Simulation summary

Co4 Ga1 Mn2 (space group Immm, orthorhombic) / r²SCAN / magnetic moment: 1.6 μB per atom
Co2 O7 Rb6 (space group P2<sub>1</sub>/c, monoclinic) / a test of r2SCAN's magnetic order (no splitting calculated) / mean altermagnetic splitting in HSE06: 0.000 eV
H13 Sr2 Th4 (space group Pmmm, orthorhombic), (021) slab / r²SCAN / surface energy: 1.0 J/m²
Ge1 Mn2 Se5 (space group P-1, triclinic) / r2SCAN+rVV10 / formation energy: -0.6 eV per atom
Li1 O2 Ti1 (space group Pmc2<sub>1</sub>, orthorhombic) / r²SCAN / formation energy: -2.8 eV per atom
Mo1 O5 Sb1 (space group Pc, monoclinic) / r2SCAN+rVV10 / volume: 12 Å³ per atom
Cu2 Fe1 O7 Rh1 Sc2 (space group R3m, rhombohedral) / r2SCAN+U / magnetic moment: 0.0 μB per atom
B4 Cd1 Ti3 (space group P-6m2, hexagonal) / r²SCAN / volume: 11 Å³ per atom
Ge1 O3 Ti1 (space group R-3, rhombohedral), (0001) slab / r2SCAN+rVV10 / surface energy: 0.1 J/m²
In4 O27 W8 (space group Cmm2, orthorhombic) / B3LYP / calculated band gap: 2.4 eV
O4 Se1 Sn2 (space group P2/m, monoclinic) / r2SCAN+rVV10 / density: 6.33 g/cm³ / energy above competing phases: 59 meV/atom / cohesive energy: 4.62 eV/atom / states at Fermi level: 0.05 per eV per atom
YGe3N5 (space group P212121) / r²SCAN / volume: 13 Å³ per atom
Cr2 O7 Tm2 (space group Cm, monoclinic) / r2SCAN+U / bulk modulus: 142 GPa
Hf1 Ta2 W3 (space group R3m, rhombohedral) / r²SCAN / shear modulus: 104 GPa / Young's modulus: 271 GPa
C2 Mn3 N1 (space group P-6m2, hexagonal) / r2SCAN, by a search for non-collinear orders / net moment with spins free to turn: 0.00 μB per formula unit
Ni1 S5 Zn3 (space group P2<sub>1</sub>, monoclinic) / r2SCAN+rVV10 / magnetic moment: 0.0 μB per atom
Bi3S5 (space group P-1) / r2SCAN+rVV10 / volume: 25 Å³ per atom
Cu1 Ni1 Pd2 (space group I4/mmm, tetragonal), double counting: fixed, bands: r2scan, kelvin: 600 / r2SCAN+DMFT at 600 K with a fixed double counting / magnetic ions' share of the states at the poorer edge of the gap by DMFT, taken as 0 if there is no gap or a wide band sets it: 0.00 %
B2 Mo1 O6 (space group P1, triclinic), (001) slab / r²SCAN / surface energy: 0.5 J/m²
CoHfS3 (space group P4/mmm) / r2SCAN+rVV10 / volume: 16 Å³ per atom
CrMn2SiC (space group Cmcm) / GGA-PBEsol / shear modulus: 118 GPa / Young's modulus: 306 GPa
selenium monoxide (space group C2, monoclinic) / r2SCAN+rVV10 / volume: 18 Å³ per atom
As3 Sc3 Sr1 (space group C2/m, monoclinic) / r²SCAN / volume: 24 Å³ per atom
Be1 N3 Re1 (space group C2/m, monoclinic) / r²SCAN / density: 3.47 g/cm³ / energy above competing phases: 319 meV/atom / cohesive energy: 5.37 eV/atom